Simulation summary

Calculations on HfSi4C5 [P3m1] with PBEsol yield an electron effective mass of 1.02 mₑ.

Calculations on Ag3In3Bi2 [Pm] (at 3 GPa) with r²SCAN yield a cell volume per atom of 23.4 A^3/atom.